Sn-site Pb in free-standing 1T-SnSe₂ single layer by rev-vdW-DF2 -> charge state with the lowest formation energy at midgap EF 0.00 e
Nb on Mo's site beside C on S's site in free-standing monolayer 2H-MoS2 by HSE (remark: a charge is only barely stable) -> charge state with the lowest formation energy at midgap EF -1 e, most positive thermodynamically stable charge 1 e, lowest thermodynamically stable charge state -1 e